Within GGA-PBEsol, ZrRu2Ge2 (space group No. 139) is found to have a bulk modulus of 183 GPa.